Simulation summary

## CoSi2(111) (bare, Si-Co-Si termination), S atom (in F3S; bonded to 3 F, and to Co of the surface) of reacted SF6 (split into F3S (on Co) and 3 × F (on Si)), adsorption density 0.91 nm⁻²
PBEsol ΔSCF on r2SCAN+rVV10 geometries results
remark: its lab check passed, but had no case like this; other products may be lower
S 2p3/2 core-level binding energy (CLBE, Fermi-level reference, aligned to one measured peak): 167.32 eV

## perovskite superlattice with SrTiO3 and LaScO3 layered parallel to the (110) plane, (m, n) = (1, 1) cation planes, stress σ = 0, SG P21, apc ≤ bpc
DFT-PBEsol results
remark: not checked against measurements; the cell is polar, so this may be a frozen ferroelectric's response; omits the quantum motion that keeps real SrTiO3 non-polar
polarization P from ionic displacements and formal charges: 10.5 μC/cm2

## amorphous HfO2 with 6.7 OH per nm², reaction MoCl5 → MoCl4* + Cl*, 1.19 nm² cell
rev-vdW-DF2//r2SCAN+rVV10 results
remark: r2SCAN+rVV10 missed its lab check on barriers; includes a rearrangement of the surface; one patch of a glass that a learned potential made; other bonds change too
activation energy from the adsorbed state: 0.30 eV

## a-Ga2O3, Ga atom (bonded to 5 O; 2.95 Å from the defect) at interstitial H (charge -1; as a hydroxyl; nearest metals Ga at 2.4 Å, Ga at 2.4 Å, Ga at 2.8 Å, Ga at 3.0 Å and Ga at 3.3 Å)
LAK on r2SCAN geometries results
remark: such values missed their lab check; a learned potential made the glass; metals trap two of the electrons, and in HSE06 such forms are almost never as stable as charge +1; includes a lasting rearrangement of the glass
⁷¹Ga NMR quadrupolar coupling parameter C_Q: 21.1 MHz